Calculated properties

At the r²SCAN+rVV10 level, the etch step (*Ge)3Ge• + BCl3(g) → (*Ge)3GeCl + BCl2(g) (the dangling bond taking Cl from BCl3) on H-terminated Ge(111) (one H per surface Ge atom) (supercell cross-section 1.25 nm²) (remark: a state is metallic, and so sensitive to the k-mesh) shows a zero-point contribution to the adsorption energy of the reactant of 0 eV.

According to r²SCAN+rVV10, the reaction AsH2C(CH3)3(g) + Cl* → AsHC(CH3)3* + HCl(g) (exchange with a surface group; the molecule's H atom bonds to the surface group's Cl atom, and the rest of the molecule stays on the surface) at a surface In atom on otherwise clean InP(110) (a neighbouring P bears H, 1.47 nm² cell) has a ZPE contribution to the adsorption energy of the precursor state before reaction of 0.01 eV and a zero-point energy correction to the reaction energy from the separated reactants to the separated products of -0.06 eV.